Computed values

At the DFT (r2SCAN) level, CdHgZn2S4 (space group Fmm2, No. 42) shows a ΔE relative to the I-4 configuration of 12.33 meV per atom. At the HSE03 level, MgZn2HgSe4 (space group Ama2, No. 40) (remark: doubtful: it includes the strain energy of another functional's geometry) shows a ΔE relative to the I-4 configuration of 3.284 meV per atom. At the DFT (r2SCAN) level, NaAgIn2Se4 (space group Ama2, No. 40) (remark: doubtful: it includes the strain energy of another functional's geometry) shows a ΔE relative to the I-4 configuration of 67.64 meV per atom. According to DFT (PBEsol), LiGaSnSe4 (space group Ama2, No. 40) has a ΔE relative to the I-4 configuration of 65.56 meV per atom.